Simulation summary

lithium gallium nitride (space group Ia-3) by HSE06 hybrid DFT → calculated smallest valence-to-conduction band separation at the same k-point 3.78 eV, crystallographic density D_x 3.63 g cm⁻³, ΔE vs. competing phases -144 meV atom⁻¹; vs measured: band gap = 4.15 eV (cubic), density = 3.35 g/cm³ (powder)
BeIr2PaSi (space group I4mm) by r2SCAN meta-GGA → site magnetic moment (max.) 0.41 μB, magnetic polarization J 0.08 T, magnitude of the spin polarisation P at the Fermi energy 16 %
InCsO2 (space group R-3m), temperature: 300, carriers: electrons, doping: 20 by r2SCAN meta-GGA → ratio of the maximum n-type power factor along the best axis to the worst-axis power factor at the same carrier concentration (AMSET, 300 K) 1.1, peak n-type ZT at 300 K with an assumed lattice thermal conductivity 0.09, CBM deformation potential E_def 4.6 eV, high-frequency dielectric constant used as input to AMSET 4.2, static permittivity entered in the AMSET transport calculation 13.5, effective phonon energy for polar optical scattering 46 meV
Cu3LiS8 (space group P-4) by r2SCAN meta-GGA → volume-normalized absorption cross-section of a small spherical particle in water, averaged over λ = 400–700 nm 18.3 μm² per μm³
Al8Ir7Os (space group Pm-3m) by r2SCAN meta-GGA → ρ_ph(300 K) along the best-conducting direction (r2SCAN) 1.93 μΩ cm, resistivity anisotropy ρ_max/ρ_min (r2SCAN) 1, r2SCAN electron-phonon resistivity at 77 K in the Ziman approximation 0.24 μΩ cm, phonon-limited (1/ρ)(dρ/dT) at T = 300 K from r2SCAN 0.41 % per K, τ_Drude (300 K, r2SCAN) 113.6 fs, plasma energy ħω_p (r2SCAN) 4.73 eV
TlCl (space group Cmcm) by optB86b-vdW → calculated energy band gap 2.29 eV; vs measured: TlCl (Pm-3m): band gap = 3.22 eV (indirect)
scandium tantalate (space group Pnc2) by HSE06 hybrid DFT → calculated energy band gap 5.27 eV
CsK5O2I2 (space group P4/mmm) by r2SCAN meta-GGA → electronic dielectric constant 3.04
ZnY2O4 (space group I4/mmm) by r2SCAN meta-GGA → net magnetic moment μ 0.00 μ_B/atom
RhGaO3 (space group R-3) by r2SCAN meta-GGA → crystallographic density D_x 7.19 g cm⁻³, cohesive energy (E_coh) 4.79 eV per atom
Cd7In2Te10 (space group C2) by r²SCAN+rVV10 → lightest principal electron mass 0.12 mₑ, heaviest principal electron mass 0.15 mₑ, electron DOS mass 0.12 mₑ, vertical energy gap from the conduction band edge to the next band up 0.35 eV, smallest vertical gap to the next band up among states near the conduction band edge 0.27 eV, abs(E_c↑ − E_c↓) 0.00 eV
LaCrF6 (space group R-3) by r2SCAN meta-GGA → atomic volume 11.8 Å³/atom
InPd2Ca (space group Fm-3m) by GGA-PBE → net magnetic moment μ 0.00 μ_B/atom
RbCu3Cl4 (space group I222) by DD-r²SCANH with spin-orbit coupling → minimum direct energy gap less the fundamental gap with the dielectric-dependent hybrid DD-r²SCANH 0.48 eV
Sr4H4I3Br (space group P3m1) by r²SCAN+rVV10 → calculated smallest valence-to-conduction band separation at the same k-point 3.31 eV
Ta2CTe2 (space group P-3m1) by r²SCAN+rVV10 → width of the photon-energy range with indefinite permittivity 0.00 eV, C* value in CIELAB colour space 11, L* colour parameter 68, a* 8, b* color value (+ yellow, − blue) -7, smallest principal plasma frequency ħω_p 1.02 eV
sodium trithiocarbonate (space group P-62m) by r2SCAN meta-GGA → formation energy from the elements -0.55 eV per atom
Ru3Sc5 (space group P6_3/mcm) by r²SCAN+rVV10 → crystallographic density D_x 5.88 g cm⁻³, ΔE vs. competing phases 95 meV atom⁻¹, cohesive energy (E_coh) 5.57 eV per atom, total density of states (TDOS) at E_F 0.68 per eV per atom
L21 InAu2Lu by r²SCAN, from the optical spectrum → Drude plasma energy ħω_p 6.81 eV
USb2O6 (space group P-3m1) by r²SCAN+rVV10 → net magnetic moment μ 0.00 μ_B/atom
Pd3H2 (space group P-3m1) by r²SCAN+rVV10 → atomic volume 9.8 Å³/atom
TaYB4 (space group Cmmm) by r2SCAN meta-GGA → formation energy from the elements -0.69 eV per atom
GeNbS4 (space group Amm2) by r2SCAN meta-GGA → net magnetic moment μ 0.00 μ_B/atom
NiLaSb3 (space group I4mm) by r2SCAN meta-GGA → formation energy from the elements -0.49 eV per atom
Cu2Li3SbO6 (space group C2/m) by r2SCAN meta-GGA → calculated energy band gap 1.47 eV
CrBaSe2 (space group Pmmn) by r2SCAN meta-GGA → atomic volume 27.6 Å³/atom
nitrosyl chloride (space group Pnma) by r²SCAN+D4 → crystallographic density D_x 1.79 g cm⁻³, ΔE vs. competing phases 116 meV atom⁻¹
Pd2BaP2 (space group P4/mmm) by r²SCAN+rVV10 → width of the photon-energy range with indefinite permittivity 0.00 eV, C* value in CIELAB colour space 2, L* colour parameter 64, a* -1, b* color value (+ yellow, − blue) 1, smallest principal plasma frequency ħω_p 3.55 eV
CaHg3 (space group Pm-3m) by r2SCAN meta-GGA → crystallographic density D_x 10.66 g cm⁻³, ΔE vs. competing phases 30 meV atom⁻¹, cohesive energy (E_coh) 1.27 eV per atom, total density of states (TDOS) at E_F 0.48 per eV per atom
Sn4Se3Cl2 (space group P-3m1) by HSE06 hybrid DFT → calculated smallest valence-to-conduction band separation at the same k-point 0.53 eV, calculated electronic band gap E_g with SOC included 0.47 eV
ZnKGe (space group P4/nmm) by r2SCAN meta-GGA → crystallographic density D_x 3.89 g cm⁻³, cohesive energy (E_coh) 2.17 eV per atom, total density of states (TDOS) at E_F 0.457 per eV per atom
YLiS2 (space group P3m1) by r2SCAN meta-GGA → ion-clamped dielectric constant (r²SCAN) 4.65